Ta(NH<sub>2</sub>)Cl<sub>2</sub>* → Ta(NH)Cl<sub>2</sub>* + H* on the N-terminated ε-TaN(10-11) surface was studied in RPBE//rev-vdW-DF2 (remark: this method puts whole depositions too far uphill), where its reaction energy for separately adsorbed reactants and products equals -1.29 eV.

Within scalar-relativistic PBE0, an isolated pair of neutral Pd atoms (lowest electronic state found, relative to the separate atoms) (remark: not checked against measurements) is found to have a two-body interaction energy at 2.4 Å separation of -0.857 eV.

CaPd2P2 in I4/mmm ((100) top surface, current in that plane and perpendicular to [010], single crystal with fully diffuse surfaces) was studied in r2SCAN + a Boltzmann size-effect model (remark: not checked against measurements; its bulk resistivity comes from a calculation that missed its lab check), where its electrical resistivity at T = 295 K for a square cross-section interconnect line with 5 nm width equals 25.3 uOhm cm, its electrical resistivity at T = 295 K for a square cross-section interconnect line with 10 nm width equals 18.2 uOhm cm and its electrical resistivity at T = 295 K for a square cross-section interconnect line with 20 nm width equals 14.7 uOhm cm.

A Zn atom (bonded to 4 O at 1.95 to 2.11 Å) in amorphous indium-zinc oxide (1:3 In:Zn) (sample 1, generated by quenching, no defect introduced) was studied in r2SCAN with semicore states (remark: such values missed their lab check; a learned potential made the glass), where its ⁶⁷Zn NQCC (C_Q) equals 17.5 MHz.

Within rev-vdW-DF2, cyclo[CCCH2CHCHCHCHCH] adsorbed on Si-terminated IrSi(011) (axes b < a < c) (remark: this method missed its lab check) is found to have an energy of formation from CH<sub>4</sub>(g) and H<sub>2</sub>(g) of 8.80 eV.

gaseous Ru(C4H6)(CO)3 (C4H6: butadiene) was studied in PBE0-D3(BJ), where its d<sub>min</sub>(Ru-C), central atom to ligand equals 1.912 Å, its maximum Ru-C distance between the central atom and its ligands equals 2.201 Å, its intrinsic atomic orbital partial charge on the central ruthenium equals 0.65 e and its net Bader charge on the Ru center equals 0.78 e.

Vacancy-mediated Pd diffusion on the Ti sublattice in TiN (path: the lowest for long-range travel) was studied in RPBE (remark: a rival form or path lies close; not checked against measurements), where its lowest principal value of the elastic dipole difference, saddle point minus orientation-averaged ground state (positive = expansive) equals -0.4 eV, its intermediate principal component of the activation elastic dipole, saddle point minus orientation-averaged ground state (positive if it expands the crystal) equals 8.6 eV and its highest principal value of the activation elastic dipole tensor (saddle point minus orientation-averaged ground state, positive for expansion) equals 17.5 eV.

Within r2SCAN on HSE06 geometries, the Va<sub>Mg</sub>–Va<sub>Mg</sub> complex in MgO (charge -2, spin 1, about D2h symmetry, nucleus: O with 5 Mg at 2.01 to 2.06 Å, 3.16 Å from the atom with the most spin, mean of 4 alike) (remark: in a test radical the isotropic part was over 25% off the all-electron value) is found to have an isotropic hyperfine interaction with the oxygen-17 nucleus of -3.56 MHz and a uniaxial hyperfine constant b of the oxygen-17 nucleus (A∥ = a + 2b) of -3.50 MHz.

NiScGe in Pnma (r2SCAN-optimized geometry with lattice parameters b < a < c) was studied in r2SCAN meta-GGA, where its ⟨v<sub>F</sub>⟩ equals 4.31 ×10⁵ m/s.

Ta at the Σ5 (210)[001] symmetric tilt grain boundary in fcc Rh (substituting for Rh, 3.1 solute atoms per nm²) was studied in LAK + Landauer transport (remark: the same calculation in r2SCAN missed its lab check on pure metals' clean boundaries; may not be converged), where its solute-induced increase in specific grain boundary resistance equals 0.17 fΩ m², its RA equals 0.472 fΩ m², its mean electron reflection probability equals 52.8 % and its Landauer conductance per unit area equals 1.119 ×10¹⁵ S/m².

the gas-phase reaction La(NEt2)3 → LaH(NEt2)2 + EtN=CHMe was studied in ωB97M-V//PBE0-D3(BJ) (remark: not checked against measurements; the saddle lies below the separated products), where its ΔH‡ (298 K), one step equals 87.8 kJ mol⁻¹, its Δ‡G (one step, 298 K, 1 bar) equals 87 kJ mol⁻¹, its Δ‡G (one step, 500 K, 1 bar) equals 86 kJ mol⁻¹ and its Δ‡G (one step, 700 K, 1 bar) equals 86 kJ mol⁻¹.

The reaction OH* + APTES → C9H22NO3Si* + H2O (APTES = (3-aminopropyl)triethoxysilane) on amorphous SiO2 with 4.1 OH per nm² (1.45 nm² cell) was studied in r2SCAN+rVV10 (remark: one patch of a glass that a learned potential made; the slab has a lower form), where its product-state length of the newly formed Si–N bond equals 1.68 Å.

Within RPBE, a coherently strained Ru film on clean Ta-terminated θ-TaN(0001) (remark: the same calculation in r2SCAN+rVV10 missed its lab check on wetting) is found to have a differential formation energy per atom of monolayer 1, unstrained bulk metal reference (wetting if negative) of -0.44 eV, an incremental formation energy per atom of layer 2 vs. unstrained bulk metal of 0.52 eV, an incremental formation energy per atom of layer 3 vs. unstrained bulk metal of 0.21 eV, a change in surface free energy from the first ML at 0 K, with the metal chemical potential set to the bulk metal of -0.94 J/m² and a per-atom atomization energy of the first adsorbed monolayer, to free atoms and the bare substrate of 6.41 eV.

A N<sub>Ga</sub> center in GaN (net spin moment: 1 μB for charge +3, 0 μB for charge +2) was studied in r2SCAN meta-GGA (remark: one charge would lose its carrier to a band), where its ΔQ (+3/+2) equals 1.82 amu^½ Å and its maximum atomic displacement between charge states +3 and +2 equals 0.17 Å.

Within r2SCAN+rVV10, SF<sub>6</sub>(ads) on freestanding ML-MoS<sub>2</sub> (molecular adsorption, coverage 0.72 nm⁻²) (remark: not checked against measurements) is found to have an E<sub>ad</sub> (negative values indicate attraction to the surface) of -0.22 eV.

Within PBEsol (partly with r2SCAN force constants) + T-matrix and Boltzmann transport, a P<sub>In</sub> center in cubic In<sub>2</sub>O<sub>3</sub> (In site with C2 symmetry, charge state +2, free-carrier scattering neglected, defect concentration 1 × 10²⁰ cm⁻³) (remark: the same calculation in r2SCAN missed its lab check on dopants that give free carriers; the defect's scattering is probably a little low) is found to have a κ<sub>ph</sub> at 300 K for a 20 nm phonon-boundary scattering length of 2.74 W/mK, a κ<sub>ph</sub> at 300 K for a 100 nm phonon-boundary scattering length of 3.94 W/mK and a κ<sub>ph</sub> at 300 K for a 1000 nm phonon-boundary scattering length of 6.12 W/mK.

Within HSE06 hybrid DFT, fluorine substituting for oxygen in amorphous gallium zinc oxide with Ga:Zn = 1:5 (on the site of a host O formerly bound to Zn (1.90 Å), Zn (1.95 Å), Zn (1.99 Å) and Zn (2.06 Å)) (remark: a learned potential made the glass; not checked against measurements; one site in one model; includes a lasting rearrangement of the glass) is found to have a transition level ε(1-/1+) measured down from the CBM of -0.33 eV.

oxygen vacancy with incorporated nitrogen near the interface between amorphous HfO<sub>2</sub> and the amorphous In<sub>3</sub>GaZn<sub>2</sub>O<sub>8</sub> beneath it (in the amorphous In<sub>3</sub>GaZn<sub>2</sub>O<sub>8</sub>, 6.4 Å away from interface 1) was studied in HSE06 hybrid DFT (remark: one site in one model; not checked against measurements), where its binding energy with respect to atomic N (positive = exothermic binding), q = 0 → 0 equals 3.43 eV.

Within rev-vdW-DF2, N(CH<sub>3</sub>)<sub>2</sub> on the Sc/Si-terminated ScSi(010) surface (c < a < b setting) is found to have a shortest N–Sc bond length between adsorbate and surface of 2.33 Å, a length of the longest C-H bond within the adsorbed species of 1.11 Å and an adsorbate C–N bond length of 1.47 Å.

oxygen vacancy near the HfO<sub>2</sub>/Si(001) interface (lower Si(001) face, interface 2 with a-HfO<sub>2</sub>, site 6.6 Å into the HfO<sub>2</sub>, bonded to 3 Hf) was studied in r2SCAN meta-GGA (remark: one site in one model; one charge is only metastable; a lower structure may be missing; the same calculation in HSE06 missed its lab check), where its thermodynamic transition level ε(+2/+1) relative to the Si valence band maximum equals 1.07 eV and its thermodynamic transition level ε(+2/0) relative to the Si valence band maximum equals 1.01 eV.

fluorine substituting for oxygen in amorphous indium gallium oxide with In:Ga = 2:1 (O site with bonds to Ga (1.85, 1.87 Å) and In (2.30 Å) before defect formation, ε<sub>F</sub> at the CBM, μ = ½E(F<sub>2</sub>) and ½E(O<sub>2</sub>)) was studied in r2SCAN meta-GGA (remark: a learned potential made the glass; not checked against measurements; one site in one model; may include the glass's own relaxation; in a larger cell the conduction band may take its electrons), where its defect formation energy, q = -1 equals 1.54 eV.

Within LDA + Kubo-Greenwood on PBEsol geometries, randomly distributed Mo vacancies in AlMo<sub>3</sub> in Pm-3n (8% of Mo sites, equivalent to 6.2 per 100 total lattice sites, no thermal vibrations, isotropic average) (remark: not checked against measurements) is found to have a residual resistivity ρ<sub>0</sub> of 151 uOhm cm and a specific residual resistivity of the defects ρ<sub>0</sub>/c of 24 μΩ cm per % of sites.

A free-standing 0.64 nm thick (001) film of TiSi2 in Fddd (with a the shortest axis and c the longest, 3 atomic layers) was studied in r2SCAN meta-GGA, where its optimized spacing between layers 1 and 2, counted from the top surface equals 2.125 Å and its optimized spacing between layers 2 and 3, counted from the top surface equals 2.166 Å.

nitrogen substituting for oxygen in amorphous indium zinc oxide with In:Zn = 2:1 (4-site mean, nearest neighbours of the replaced O: 3 In, 1 Zn) was studied in HSE06 hybrid DFT (remark: a learned potential made the glass; not checked against measurements, and a related check on crystals missed), where its O-vacancy filling reaction energy vs. ½N<sub>2</sub> (q<sub>empty</sub> = +2, q<sub>filled</sub> = -1, E<sub>F</sub> at CBM, favorable below zero) equals 2.25 eV.